DFT results

According to r²SCAN, Sc4Ir7Si6 (Im-3m, No. 229) has a formation energy per atom of -1.13 eV atom⁻¹.